At the GGA-PBE level, InGa2NAs2 in P3m1, No. 156 shows a theoretical density of 5.414 g cm⁻³, an average distance from each atom to its closest neighbor of 2.322 Å, a lattice parameter along the a axis of 3.892 Å, a length of lattice vector c of 9.775 Å and an average nearest-neighbor distance at the 4-coordinate N site of 2.265 Å. According to GGA-PBEsol, VCo2PtSi2 in P21/m, No. 11 has an electronic DOS in a window of about ±0.4 eV centered on the Fermi energy of 0.875 states/eV per atom. At the PET-MAD-S 1.6 (machine-learned potential) level, thortveitite-type calcium pyroarsenate shows an atomic volume of 14.4 Å³/atom. According to rev-vdW-DF2, hexagonal boron nitride (+2% (0001) biaxial strain, out-of-plane dimension fixed) (remark: doubtful) has an orientationally averaged effective hole mass (harmonic average) of 0.970 m_0.